Calculated properties

Pd in place of one Ru atom 0.7 Å below the Ru(10-10) surface was studied in rev-vdW-DF2 (remark: this method missed its lab check on pure metals), where its substitutional energy of Pd at the Ru site (μ_Pd and μ_Ru from the pure solids) equals 0.05 eV and its seg. energy (ref. like site at depth 4.6 Å, negative favors this site) equals -0.40 eV.
Rh in place of one Si atom 5.6 Å below the Si-terminated ZrSi2(021) surface (axes c < a < b) was studied in rev-vdW-DF2 (remark: this method missed its lab check on pure metals), where its substitutional energy of Rh at the Si site (μ_Rh and μ_Si from the pure solids) equals 1.03 eV.